Simulation summary

According to DFT-LDA, the (201) surface of Th5Pd2 (space group C2/c) has an electron work function of 3.65 eV. At the r2SCAN+rVV10 level, the (0001) surface of EuGeBr (space group P-3m1) shows an electron work function of 4.54 eV. According to r2SCAN+rVV10, the (013) surface of Y3CuSn2 (space group Pnma) has an electron work function of 3.85 eV. At the r2SCAN meta-GGA level, the (112) surface of D022 HfAl3 (space group I4/mmm) shows an electron work function of 4.07 eV. At the r2SCAN meta-GGA level, a (112)-oriented surface of Y2Ir2Ge (yttrium iridium germanide) (space group Immm) shows an electron work function of 3.60 eV. At the RPBE level, a (105)-oriented surface of Mn3Co4Ge (manganese cobalt germanide) (space group I4/mmm) shows an electron work function of 4.06 eV. According to r2SCAN meta-GGA, the (113) surface of ZrNbPd6 (space group P4/mmm) has an electron work function of 4.53 eV. According to r2SCAN meta-GGA, a (001)-oriented surface of Sc-Mg-Co compound Sc2Mg4Co (space group I4/mmm) has an electron work function of 3.32 eV.